First-principles data

| Crystal | System | Functional | Remark | Change on doping in the vacuum-level step (polarization's positive face minus polarization's negative face) [eV] |
|---|---|---|---|---|
| isolated slab with 6 metal-atom layers built from bulk ferroelectric Pca21 Hf0.5Zr0.5O2 in the (001) orientation | polar axis c, Hf and Zr in alternating planes, 1×2 cell, with 2 OH⁻ on the positive face and 2 H⁺ on the negative face, doped with 2 Ga for Hf and 1 O vacancy per 53 Å² cell, dopants in the middle layers | r2SCAN+rVV10 | not checked against measurements; the doped film is only metastable; includes a lasting rearrangement of the host; includes a rearrangement of a face; sensitive to the arrangement of H; its sign can depend on which middle layer the dopants took | -1.11 |